Calculated properties

| crystal | space group | case | functional | remark | result |
|---|---|---|---|---|---|
| trigonal magnesium silicon nitride (MgSiN2) | P3m1 | cell parameters taken from MgGeN2 | GGA-PBEsol | doubtful | hole mass (harmonic mean over directions) 0.852 m_e |
| InScO3 | C2/m | - | SevenNet-0+D3(BJ) (machine-learned potential) | - | lowest optical phonon at the zone centre (negative if imaginary) 50.08 cm⁻¹ |
| ZrSi2N4 | R3m | +2.4% biaxial strain in the (0001) plane | HSE06@PBE | - | computed smallest direct gap 3.579 eV |
| tetragonal Ta2SrBaO6 | P4/mmm | uniaxial strain ∥ [100]: +1.6% | rSCAN | doubtful: it includes the strain energy of another functional's geometry | energy relative to the unstrained cell 1.313 meV/atom |
| rhombohedral ZnPb3Te4 | R-3m | - | PET-MAD-S 1.6 (machine-learned potential) | without LO-TO splitting | highest zone-center phonon frequency 123 cm-1 |
| Ba2SrTi3O9 | P4mm | - | GGA-PBE | - | formation energy -3.12 eV/atom |
| monoclinic Ti3ZrO8 | P2/m | (010) plane strained biaxially by -2% | r²SCAN | - | lattice constant a 4.560 Å; lattice constant b 3.086 Å; lattice constant c 9.142 Å; density 4.683 g/cm³; mean distance to the nearest neighbour 1.940 Å; shortest distance from O to its first shell of neighbours 1.918 Å |
| GeSSe | - | 2D form | GGA-PBEsol | doubtful: it includes the strain energy of another functional's geometry | formation energy -0.20 eV/atom |